Calculations on double perovskite Ca<sub>2</sub>LaNbO<sub>6</sub> (+1% [001] uniaxial strain, lateral dimensions fixed) with DFT-HSE06 yield a computed direct gap E<sub>g</sub>,dir of 5.054 eV.
Calculations on IrBiS (space group P213) (-1.2% uniaxial strain along [001]) with PET-OMat-S (machine-learned potential) yield a cell volume per atom of 19.9 Å^3/atom.
With r2SCAN+D3(BJ), we obtain for C<sub>4</sub>H<sub>6</sub>S (space group C2/c) (remark: doubtful: two programs disagree under rVV10) a lattice parameter a of 19.75 angstrom.
Calculations on ordered Fe<sub>3</sub>Al<sub>0.75</sub>Ga<sub>0.25</sub> (space group Imm2) (ISPIN = 1) with DFT-PBEsol yield a lattice parameter a of 4.983 angstrom, a unit-cell parameter b of 7.996 angstrom, a unit-cell edge length c of 8.636 angstrom, a ρ<sub>calc</sub> of 7.922 g/cm3 and an average distance from each atom to its closest neighbor of 2.457 angstrom.
With DFT-r2SCAN, we obtain for HfVSb (space group I4/mmm) (biaxially strained by +1% in the (110) plane) a (110) out-of-plane strain of -0.398 %.
With DFT-r2SCAN, we obtain for Lu4Si3GeO14 (space group R-3m) an onset of the high-absorption region (α ≥ 10/μm) of 6.256 eV, a power reflection coefficient at 589 nm of 11.00 %, a n at 589 nm of 1.993, an extinction coefficient k at 589 nm of 0.000, a n at 193 nm of 2.633 and an extinction coefficient k at 193 nm of 0.236.
With DFT-PBEsol, we obtain for CdZr3Se (space group Cmcm) (remark: without LO-TO splitting) a highest phonon wavenumber at q = 0 (without LO–TO splitting) of 326 1/cm.
Calculations on C<sub>10</sub>H<sub>10</sub>FeN<sub>4</sub>O<sub>10</sub> (space group P-1) (under 3 GPa) with mTASK yield a largest on-site spin moment of 3.782 Bohr magnetons.
Calculations on SrPd<sub>2</sub>AsP<sub>3</sub> (space group Imm2) (biaxially strained by +1.6% in the (010) plane) with mBEEF yield a DOS within ~0.2 eV of E<sub>F</sub> of 0.224 states/eV per atom, a strain energy of 5.142 meV per atom and an average in-plane stress (tensile positive) of 2.465 GPa.
With optB88-vdW, we obtain for Pt<sub>7</sub>Cu (space group Fm-3m) (biaxially strained by +3% in the (001) plane) a DOS within ~0.2 eV of E<sub>F</sub> of 1.334 states/eV per atom.
Calculations on Li2Pt2Ga (space group Immm) with PET-MAD-S 1.6 (machine-learned potential) yield an isotropic shear modulus μ (Hill approximation) of 29.57 GPa, an E<sub>Hill</sub> of 77.91 GPa, a Poisson's ratio (Voigt–Reuss–Hill average) of 0.318, a longitudinal sound velocity v<sub>l</sub> (polycrystalline) of 3.350 km s⁻¹, a polycrystalline transverse sound velocity of 1.732 km s⁻¹ and a Debye temperature from elastic constants of 229.3 K.
Calculations on MnFe5Al4 (space group P4/mmm) with DFT-r2SCAN (remark: doubtful) yield a formation energy of -0.07 eV atom⁻¹.
With optB88-vdW, we obtain for C6H8N2O2 (space group P21/c) a computed E<sub>g</sub> of 2.15 eV.
With DFT (LDA), we obtain for WPt<sub>5</sub> (space group P4/mmm) (under 8 GPa) a DOS within ~0.2 eV of E<sub>F</sub> of 1.172 states/eV per atom.
With DFT-HSE06, we obtain for ordered CaZnGe<sub>0.5</sub>Sn<sub>0.5</sub> (space group P-6m2) (remark: without LO-TO splitting) a highest phonon wavenumber at q = 0 (without LO–TO splitting) of 231 1/cm.
With vdW-DF2, we obtain for PbCd<sub>2</sub>SSe<sub>2</sub> (space group Imm2) a lowest zone-centre optic mode frequency (negative when imaginary) of 23.34 1/cm.
With DFT-HSE06, we obtain for ScGaO<sub>3</sub> (space group C2/c) a cell volume per atom of 11.8 Å^3/atom.
Calculations on Be<sub>3</sub>HgTe<sub>4</sub> (space group P-43m) with DFT-r2SCAN yield a cell volume per atom of 25.6 Å^3/atom.
With DFT (LDA), we obtain for Ba2ZnHgO4 (space group P2/m) (remark: doubtful) a hole effective mass m<sub>h</sub>* harmonically averaged over directions of 1.233 m_0.
Calculations on Sr<sub>2</sub>SnS<sub>3</sub> (space group C2/m) with DFT-PBEsol yield a formation energy of -1.59 eV atom⁻¹.
Calculations on RbAlSbH (space group P6<sub>3</sub>mc) with DFT-r2SCAN yield a cell volume per atom of 27.6 Å^3/atom.
With evGW@r2SCAN, we obtain for Al6P3AsSb2 (space group P3m1) a computed direct gap E<sub>g</sub>,dir of 1.695 eV.
Calculations on a free-standing 2D crystal of TaTiS<sub>2</sub>Se<sub>2</sub> with MVS (remark: doubtful) yield a magnetic moment of 0.17 μB per atom.
Calculations on Ba6Bi3O2 (space group I4/mmm) with DFT-r2SCAN yield an incompressibility of 32 GPa.